Simulation summary

r²SCAN run on amorphous In-Zn oxide (In:Zn = 1:5), Zn atom (bonded to 4 O and 1 H; to 4 O without the defect; 1.81 Å from the defect) at interstitial H (charge -1; as H on metal; nearest metals In at 1.8 Å, Zn at 1.8 Å, Zn at 2.8 Å, Zn at 2.9 Å and Zn at 3.0 Å) (remark: not checked against measurements; a learned potential made the glass; usually not the lowest form at this charge; without the cell's charged background, about 0.2 eV higher per unit of positive charge; with the core hole its sign may differ) finished: initial-state contribution to the Zn 1s binding energy shift from the average over Zn atoms in the defect-free film = -0.38 eV, initial-state zinc 1s core-electron binding energy minus that of the same atom without the defect = -0.05 eV
r²SCAN run on indium zinc oxide (amorphous, 1 In per 2 Zn), Zn atom (bonded to 4 O; 3.95 Å from the defect) at an O vacancy with one H 3.9 Å away (charge -1; as H on metal; the missing O was bonded to 1 In and 3 Zn; the metals nearest to the vacant site are In at 1.7 Å, Zn at 1.8 Å, In at 2.4 Å, In at 2.5 Å and Zn at 3.2 Å) (remark: not checked against measurements; a learned potential made the glass; it may ionize in a larger cell; metals trap two of the electrons, and in HSE06 such forms are almost never as stable as charge +1; includes a lasting rearrangement of the glass; without the cell's charged background, about 0.2 eV higher per unit of positive charge; with the core hole its sign may differ) finished: initial-state contribution to the Zn 1s binding energy shift from the average over Zn atoms in the defect-free film = 0.00 eV, initial-state zinc 1s core-electron binding energy minus that of the same atom without the defect = -0.07 eV